compound & symmetry & case & theory & remark & result \\
\hline
K2CdO2 & Pbcn & - & r²SCAN & - & theoretical band gap 1.83 eV \\
AlCrO$_3$(001) surface & No. 11 & - & r²SCAN & - & surface energy 0.48 J/m2 \\
TbPt7Ge2 & I4/mmm, No. 139 & - & r²SCAN & - & volume 16.9 Å³/atom \\
AgHg$_{24}$Zn$_7$Se$_{32}$ & No. 121 & - & r²SCAN+rVV10 & - & formation energy -0.34 eV/atom \\
Zn2Si2As3P & C2 & - & r²SCAN+rVV10 & - & volume 20.6 Å³/atom \\
BaGe$_7$P$_{12}$ & No. 148 & - & the study of doping limits (r²SCAN+rVV10, against HSE06's band edges) & - & n-type doping limit below the conduction-band bottom 0.12 eV; p-type doping limit above the valence-band top 0.14 eV \\
Pd$_6$Ag$_3$Sn & No. 12 & spin-unpolarized & r²SCAN & - & volume 16.0 Å³/atom \\
Pd$_3$Pt$_2$ & No. 139 & - & PBEsol & - & formation energy -0.03 eV/atom \\
pyrochlore gadolinium ruthenate & - & $\mathrm{F_{i}}$ & r²SCAN & may include the filling of a band & binding energy of one added F atom 1.37 eV \\
Sr2Bi2Se5 & P-3m1 & - & r²SCAN & - & electronic permittivity by r2SCAN 9.04 \\
o-terbium manganite & - & - & r²SCAN & - & density 7.67 g/cm³; energy above competing phases -39 meV/atom \\
Hf$_{14}$ZrOsO$_{32}$ & No. 1 & - & r²SCAN & - & density 9.92 g/cm³; energy above competing phases 38 meV/atom; cohesive energy 7.63 eV/atom \\